Within SevenNet-0 (machine-learned potential), cubic AlNiPtMg (space group F-43m, #216) is found to have a lowest optical phonon frequency at Γ (imaginary shown as negative) of 82.29 cm^-1.
SrMoF6 (space group C2) was studied in vdW-DF-cx, where its theoretical band gap Eg equals 0.00 eV.